We ran r2SCAN+rVV10 on C7H11N3O4 (P21) and found that its number of 2p electrons per carbon atom in filled states is 2.6, its occupied C 2p band centre relative to the VBM is -5.06 eV, its number of 1s electrons per hydrogen atom in filled states is 0.7, its occupied H 1s band centre relative to the VBM is -5.13 eV, its number of 2p electrons per oxygen atom in filled states is 4.5 and its occupied O 2p band centre relative to the VBM is -3.63 eV.